Calculated properties

| crystal | case | theory | remark | vibrational frequency of Cl in the fixed host (lowest of three modes) [cm⁻¹] | vibrational frequency of Cl in the fixed host (middle of three modes) [cm⁻¹] | vibrational frequency of Cl in the fixed host (highest of three modes) [cm⁻¹] |
|---|---|---|---|---|---|---|
| one additional Cl atom incorporated in an amorphous Ti42Si8N50 matrix | in one cell, at the most stable site, with nearby atoms Ti 2.45, Ti 2.50, Ti 2.56, Ti 2.60, N 2.78, Si 2.81 Å away | r²SCAN | a most stable site has a host atom moved to another place, and a lower one may have been missed; a learned potential made the glass | 212 | 251 | 302 |
| adatom of chlorine on the RuAl(110) surface terminated by a mixed aluminum–ruthenium layer | Cl at 1.3 at./nm², strongest binding site | rev-vdW-DF2 | - | 95 | 129 | 222 |